Pt<sub>2</sub>Ga<sub>3</sub> in P-3m1; r2SCAN; percent change in lattice parameter a per 1% change in volume 0.38; Δc/c (%) per 1% ΔV/V 0.23